Computed values

Crystal, Symmetry, System, Functional, Result
CaAgSi3, I4mm, -, N12, density of states within about 0.2 eV of the Fermi energy 0.192 states/eV per atom
La2PtSn3, "Imm2, #44", -, TM, density of states within about 0.2 eV of the Fermi energy 0.562 states/eV per atom
Cu2ZnAsS4, "I-42m, #121", -, WC, density of states within about 0.2 eV of the Fermi energy 0.386 states/eV per atom
Mo3Cr, Immm, +2% biaxial strain in the (001) plane, r2SCAN+rVV10, density of states within about 0.2 eV of the Fermi energy 0.633 states/eV per atom; Fermi-surface average of vF 6.239 10⁵ m/s
V4NiPd, "Cmmm, #65", -1.5% biaxial strain parallel to (001), r2SCAN+rVV10, density of states within about 0.2 eV of the Fermi energy 0.961 states/eV per atom; total energy per atom referenced to zero strain 2.854 meV per atom; mean in-plane stress (negative in compression) -2.263 GPa
SrMgAu2Sn2, "P-3m1, #164", -, HSEsol+SOC, density of states within about 0.2 eV of the Fermi energy 0.278 states/eV per atom
CaLuTeSe, "R3m, #160", -, r2SCAN-L, density of states within about 0.2 eV of the Fermi energy 0.392 states/eV per atom; Fermi-surface average of vF 5.706 10⁵ m/s
W6AlSi, "Pm-3, #200", -, HSE, density of states within about 0.2 eV of the Fermi energy 0.356 states/eV per atom
Rh2Cu3, "R-3m, #166", +0.5% biaxial strain parallel to (0001), r2SCAN+SOC, density of states within about 0.2 eV of the Fermi energy 0.850 states/eV per atom; total energy per atom referenced to zero strain 0.811 meV per atom; mean in-plane stress (negative in compression) 1.921 GPa
MgY2Rh2, Immm, at 6 GPa, N12-SX, density of states within about 0.2 eV of the Fermi energy 0.382 states/eV per atom
Hf3Te2, "I4/mmm, #139", +4.5% strain applied along the [100] axis, HSE06+D3(BJ), density of states within about 0.2 eV of the Fermi energy 0.329 states/eV per atom; total energy per atom referenced to zero strain 18.57 meV per atom; tension-positive uniaxial stress 5.328 GPa
ZrAgZn4, "F-43m, #216", -, vdW-DF3-opt2, density of states within about 0.2 eV of the Fermi energy 0.658 states/eV per atom
MoS2, "P63mc, #186", -, optB86b-vdW, density of states within about 0.2 eV of the Fermi energy 0.434 states/eV per atom
ScAuGe, "P63mc, #186", -, r²SCAN, density of states within about 0.2 eV of the Fermi energy 0.320 states/eV per atom
SrAlF6, "Fm-3m, #225", at the lattice parameters of CaAlF6, mBEEF, density of states within about 0.2 eV of the Fermi energy 1.552 states/eV per atom
TaTiN2, "Cmc21, #36", at the lattice parameters of TaWN2, GGA-PBEsol, density of states within about 0.2 eV of the Fermi energy 0.631 states/eV per atom
MnCoSi4, "P4/mmm, #123", at the lattice parameters of MnOsSi4, GGA-PBEsol, density of states within about 0.2 eV of the Fermi energy 0.657 states/eV per atom
La2CdCuSi2, "P-6m2, #187", -, r2SCAN+D4, density of states within about 0.2 eV of the Fermi energy 0.726 states/eV per atom
A15 Ti3Pd, -, -, OFR2, density of states within about 0.2 eV of the Fermi energy 1.335 states/eV per atom
Ti2Ru4RhAl3, "P4mm, #99", -, GGA-PBEsol, density of states within about 0.2 eV of the Fermi energy 0.478 states/eV per atom; isotropic shear modulus μ (Hill approximation) 112.1 GPa; Hill Young's modulus EH 288.1 GPa; elastic modulus C11 392.3 GPa; elastic modulus C12 135.8 GPa; elastic modulus C13 142.8 GPa
SrZnSi, "P63/mmc, #194", at the lattice parameters of BaZnSi, r²SCAN, density of states within about 0.2 eV of the Fermi energy 0.265 states/eV per atom
PrIrPt, "Imma, #74", -1% strain applied along the [100] axis, LDA, density of states within about 0.2 eV of the Fermi energy 3.284 states/eV per atom; spin polarization near the Fermi level 76.90 %; largest single-site spin moment (m_max) 1.938 Bohr magnetons
Ca2VO4, "I4/mmm, #139", -, TPSS, density of states within about 0.2 eV of the Fermi energy 0.298 states/eV per atom; spin polarization near the Fermi level 85.90 %; largest single-site spin moment (m_max) 0.781 Bohr magnetons
VRu2, Immm, on the lattice of VNi2, r²SCAN, density of states within about 0.2 eV of the Fermi energy 1.034 states/eV per atom; Fermi-surface average of vF 4.490 10⁵ m/s